Simulation summary

## Ti3VCo4 (P4/mmm, #123), (110) slab, t_film = 6.2 Å
DFT (r2SCAN) results
remark: doubtful
surface energy: 2.41 J/m²

## WMoRuNi (Pmm2, #25), titanium at the molybdenum position (Ti_Mo), 1 of 8 replaced
DFT (r2SCAN) results
substitution energy: -0.85 eV

## TiAu4 (I4/m, #87), (100) slab, t_film = 9.7 Å
hybrid DFT (HSE06) results
density of states within about 0.2 eV of the Fermi level: 0.504 states/eV per atom

## MnPt4Ni5 (P4/m, #83)
SevenNet-l3i5 (machine-learned potential) results
formation energy: -0.10 eV per atom